Computed values

Experiment gives SrSeO3 (phase not stated) a formation enthalpy of -250.4 kcal/mol (298 K). MACE-MPA-0 (machine-learned potential) gives SrSeO3 in P21/m a ΔEf of -2.1 eV atom⁻¹.
PBE+D3(BJ) predicts that a nanosheet of InGaSeTe has a ΔEf of -0.3 eV atom⁻¹.
GGA-PBE gives yttrium indium nitride (Y2InN3) in Immm a ΔEf of -1.0 eV atom⁻¹.
When PdCl2 (Pnnm) is measured, the formation enthalpy is -189.9 kJ/mol, or -0.6561 eV/atom (298 K). PBE+rVV10L predicts that PdCl2 in C2/c (remark: doubtful: it includes the strain energy of another functional's geometry) has a ΔEf of -0.5 eV atom⁻¹.
PET-OMat-S+D3(BJ) (machine-learned potential) predicts that In2AlGaSSe3 in P3m1 (1 + 1 superlattice) has a ΔEf of -0.5 eV atom⁻¹.
GGA-PBE gives lanthanum manganese cobalt silicide (La2MnCoSi2) in P-4m2 (remark: doubtful: it includes the strain energy of another functional's geometry) a ΔEf of -0.6 eV atom⁻¹.
r²SCAN gives InGaSeS in Pm (1 + 1 superlattice) (remark: doubtful: it includes the strain energy of another functional's geometry) a ΔEf of -0.6 eV atom⁻¹.
rVV10 predicts that Mg3Sb2As2P2 in P-42m (2 + 2 superlattice) has a ΔEf of -0.1 eV atom⁻¹.
TPSS predicts that iron manganese cobalt boride (Fe2MnCoB4) in Pm (2 + 2 superlattice) (remark: doubtful: it includes the strain energy of another functional's geometry) has a ΔEf of -0.4 eV atom⁻¹.
LDA predicts that Ta6SnSb in F4132 (2 + 2 superlattice) has a ΔEf of -0.1 eV atom⁻¹.
PET-MAD-S 1.6 (machine-learned potential) gives cadmium mercury sulfide (CdHgS2) in Pmn21 a ΔEf of -0.5 eV atom⁻¹.
GGA-PBEsol predicts that Sr2N in R-3m has a ΔEf of -0.6 eV atom⁻¹.